r2SCAN with the coupling to phonons predicts that rhombohedral Ti4C3N in R-3m has a linear specific heat coefficient γel (r2SCAN, incl. any SOC correction) of 3.88 mJ/(mol K²).
r2SCAN with the coupling to phonons gives tetragonal TiMo2B2 in P4/mbm a linear specific heat coefficient γel (r2SCAN, incl. any SOC correction) of 2.96 mJ/(mol K²).
r2SCAN with the coupling to phonons predicts that orthorhombic Li3Cd2In3 in Immm has a linear specific heat coefficient γel (r2SCAN, incl. any SOC correction) of 8.73 mJ/(mol K²).
Eliashberg theory (on r2SCAN's linear response, with PBEsol's spin-orbit correction) gives rhombohedral Zr5As2Te4 in R-3m a linear specific heat coefficient γel (r2SCAN, incl. any SOC correction) of 13.95 mJ/(mol K²), a superconducting transition temperature from anisotropic Eliashberg theory in r2SCAN, including any correction for spin-orbit coupling of 0.2 K, an electron-phonon mass enhancement parameter λ of 0.38, a superconducting critical temperature Tc (isotropic Migdal–Eliashberg, r2SCAN, with any spin–orbit coupling correction) of 0.2 K, a clean-limit λL (r2SCAN, SOC-corrected where applicable) of 120 nm and a coherence length ξ of the defect-free superconductor from r2SCAN, with any correction for spin-orbit interaction of 1957 nm.
r2SCAN with the coupling to phonons gives monoclinic La4B2N5 in C2/m a linear specific heat coefficient γel (r2SCAN, incl. any SOC correction) of 3.51 mJ/(mol K²).
r2SCAN with the coupling to phonons predicts that rhombohedral Sr2RhGa in R3m has a linear specific heat coefficient γel (r2SCAN, incl. any SOC correction) of 7.77 mJ/(mol K²).
Eliashberg theory (on r2SCAN's linear response, with PBEsol's spin-orbit correction) predicts that orthorhombic Ba3Au4Sn4 in Immm has a linear specific heat coefficient γel (r2SCAN, incl. any SOC correction) of 26.71 mJ/(mol K²), a superconducting transition temperature from anisotropic Eliashberg theory in r2SCAN, including any correction for spin-orbit coupling of 2.2 K, an electron-phonon mass enhancement parameter λ of 0.71, a superconducting Tc within the isotropic approximation to Eliashberg theory of 1.8 K, a relative width of the superconducting gap distribution on the Fermi surface in r2SCAN, with any spin-orbit coupling correction of 56 % and a clean-limit λL (r2SCAN, SOC-corrected where applicable) of 80 nm.
r2SCAN with the coupling to phonons gives tetragonal CaNi4In6 in I-42m a linear specific heat coefficient γel (r2SCAN, incl. any SOC correction) of 16.31 mJ/(mol K²).
r2SCAN with the coupling to phonons predicts that trigonal Ni2In3 in P-3m1 has a linear specific heat coefficient γel (r2SCAN, incl. any SOC correction) of 4.30 mJ/(mol K²).
r2SCAN with the coupling to phonons predicts that trigonal Ho3N2Se in P-3m1 (spin-orbit: if heavy) has a linear specific heat coefficient γel (r2SCAN, incl. any SOC correction) of 3.12 mJ/(mol K²).
r2SCAN with the coupling to phonons gives Ti2SiAs3 in P-4m2 a linear specific heat coefficient γel (r2SCAN, incl. any SOC correction) of 5.74 mJ/(mol K²).
r2SCAN with the coupling to phonons predicts that Sc2ZnS in R-3m (spin-orbit: if heavy) has a linear specific heat coefficient γel (r2SCAN, incl. any SOC correction) of 7.08 mJ/(mol K²).
r2SCAN with the coupling to phonons gives LaCoAl4 in Pmma a linear specific heat coefficient γel (r2SCAN, incl. any SOC correction) of 3.01 mJ/(mol K²).
Eliashberg theory (on r2SCAN's linear response, with PBEsol's spin-orbit correction) gives CaY2Te3 in P-3m1 a linear specific heat coefficient γel (r2SCAN, incl. any SOC correction) of 8.91 mJ/(mol K²), a superconducting transition temperature from anisotropic Eliashberg theory in r2SCAN, including any correction for spin-orbit coupling of 1.5 K, an electron-phonon mass enhancement parameter λ of 0.53, a superconducting critical temperature Tc (isotropic Migdal–Eliashberg, r2SCAN, with any spin–orbit coupling correction) of 0.8 K, a clean-limit λL (r2SCAN, SOC-corrected where applicable) of 83 nm and a coherence length ξ of the defect-free superconductor from r2SCAN, with any correction for spin-orbit interaction of 523 nm.
r2SCAN with the coupling to phonons gives hexagonal SrNi3Ga2 in P6/mmm a linear specific heat coefficient γel (r2SCAN, incl. any SOC correction) of 4.14 mJ/(mol K²).
Eliashberg theory (on r2SCAN's linear response, with PBEsol's spin-orbit correction) predicts that AcH2 in Fm-3m has a linear specific heat coefficient γel (r2SCAN, incl. any SOC correction) of 2.61 mJ/(mol K²), a superconducting transition temperature from anisotropic Eliashberg theory in r2SCAN, including any correction for spin-orbit coupling of 0.0 K, an electron-phonon mass enhancement parameter λ of 0.26, a superconducting Tc within the isotropic approximation to Eliashberg theory of 0.0 K, a r2SCAN λ⟨ω²⟩ with spin-orbit correction where applied of 681 meV² and an ω_log (r2SCAN, with any SOC correction) of 17.5 meV.
r2SCAN with the coupling to phonons predicts that cubic LiMgGe in F-43m (spin-orbit: if heavy) has a linear specific heat coefficient γel (r2SCAN, incl. any SOC correction) of 5.74 mJ/(mol K²).
r2SCAN with the coupling to phonons gives AuCu3-type YIn3 in Pm-3m a linear specific heat coefficient γel (r2SCAN, incl. any SOC correction) of 7.41 mJ/(mol K²).
r2SCAN with the coupling to phonons gives rhombohedral MgB in R-3m a linear specific heat coefficient γel (r2SCAN, incl. any SOC correction) of 1.54 mJ/(mol K²).
Eliashberg theory (on r2SCAN's linear response, with PBEsol's spin-orbit correction) predicts that tetragonal Y4TaN5 in I4 has a linear specific heat coefficient γel (r2SCAN, incl. any SOC correction) of 7.92 mJ/(mol K²), a superconducting transition temperature from anisotropic Eliashberg theory in r2SCAN, including any correction for spin-orbit coupling of 2.6 K, an electron-phonon mass enhancement parameter λ of 0.52, a superconducting Tc within the isotropic approximation to Eliashberg theory of 2.6 K, a relative width of the superconducting gap distribution on the Fermi surface in r2SCAN, with any spin-orbit coupling correction of 35 % and a clean-limit λL (r2SCAN, SOC-corrected where applicable) of 52 nm.
r2SCAN with the coupling to phonons gives monoclinic Ti8ON3 in P2/m (spin-orbit: if heavy) a linear specific heat coefficient γel (r2SCAN, incl. any SOC correction) of 14.07 mJ/(mol K²).
r2SCAN with the coupling to phonons gives LiMg6 in P63/m (spin-orbit: if heavy) a linear specific heat coefficient γel (r2SCAN, incl. any SOC correction) of 6.33 mJ/(mol K²).
r2SCAN with the coupling to phonons gives orthorhombic Zr2Zn2In in Cmmm a linear specific heat coefficient γel (r2SCAN, incl. any SOC correction) of 7.12 mJ/(mol K²).
r2SCAN with the coupling to phonons gives tetragonal ZrGa in I4_1/amd a linear specific heat coefficient γel (r2SCAN, incl. any SOC correction) of 2.71 mJ/(mol K²).
r2SCAN with the coupling to phonons gives rhombohedral Sr2RhGe in R3m a linear specific heat coefficient γel (r2SCAN, incl. any SOC correction) of 10.29 mJ/(mol K²).
r2SCAN with the coupling to phonons predicts that Sc2InS in R-3m has a linear specific heat coefficient γel (r2SCAN, incl. any SOC correction) of 6.08 mJ/(mol K²).
r2SCAN with the coupling to phonons gives tetragonal CaZrAs2 in I4_1/amd (spin-orbit: if heavy) a linear specific heat coefficient γel (r2SCAN, incl. any SOC correction) of 1.27 mJ/(mol K²).
Eliashberg theory (on r2SCAN's linear response, with PBEsol's spin-orbit correction) predicts that tetragonal Ti4TaN4 in I4/m has a linear specific heat coefficient γel (r2SCAN, incl. any SOC correction) of 11.58 mJ/(mol K²), a superconducting transition temperature from anisotropic Eliashberg theory in r2SCAN, including any correction for spin-orbit coupling of 2.1 K, an electron-phonon mass enhancement parameter λ of 0.47, a superconducting Tc within the isotropic approximation to Eliashberg theory of 1.6 K, a clean-limit λL (r2SCAN, SOC-corrected where applicable) of 72 nm and an intrinsic coherence length ξ0 of 205 nm.
Eliashberg theory (on r2SCAN's linear response, with PBEsol's spin-orbit correction) predicts that tetragonal Ac4BiTe3 in I4/mmm has a linear specific heat coefficient γel (r2SCAN, incl. any SOC correction) of 14.08 mJ/(mol K²), a superconducting transition temperature from anisotropic Eliashberg theory in r2SCAN, including any correction for spin-orbit coupling of 0.2 K, a r2SCAN electron-phonon coupling constant λ including any spin-orbit correction of 0.41, a superconducting critical temperature Tc (isotropic Migdal–Eliashberg, r2SCAN, with any spin–orbit coupling correction) of 0.2 K, a clean-limit λL (r2SCAN, SOC-corrected where applicable) of 54 nm and a coherence length ξ of the defect-free superconductor from r2SCAN, with any correction for spin-orbit interaction of 3716 nm.
r2SCAN with the coupling to phonons gives ScPdGa in Pnma a linear specific heat coefficient γel (r2SCAN, incl. any SOC correction) of 5.24 mJ/(mol K²).
Eliashberg theory (on r2SCAN's linear response, with PBEsol's spin-orbit correction) gives tetragonal ZrTa2N in P4/nmm a linear specific heat coefficient γel (r2SCAN, incl. any SOC correction) of 9.22 mJ/(mol K²), a superconducting transition temperature from anisotropic Eliashberg theory in r2SCAN, including any correction for spin-orbit coupling of 2.1 K, an electron-phonon mass enhancement parameter λ of 0.54, a superconducting Tc within the isotropic approximation to Eliashberg theory of 1.7 K, a relative width of the superconducting gap distribution on the Fermi surface in r2SCAN, with any spin-orbit coupling correction of 62 % and a clean-limit λL (r2SCAN, SOC-corrected where applicable) of 58 nm.
Eliashberg theory (on r2SCAN's linear response, with PBEsol's spin-orbit correction) gives orthorhombic Sc2Rh3Au3 in Pmmm a linear specific heat coefficient γel (r2SCAN, incl. any SOC correction) of 21.15 mJ/(mol K²), a superconducting transition temperature from anisotropic Eliashberg theory in r2SCAN, including any correction for spin-orbit coupling of 0.0 K, a r2SCAN electron-phonon coupling constant λ including any spin-orbit correction of 0.33, a superconducting critical temperature Tc (isotropic Migdal–Eliashberg, r2SCAN, with any spin–orbit coupling correction) of 0.0 K, a λ × mean-squared phonon energy of 89.8 meV² and an ω_log (r2SCAN, with any SOC correction) of 14.5 meV.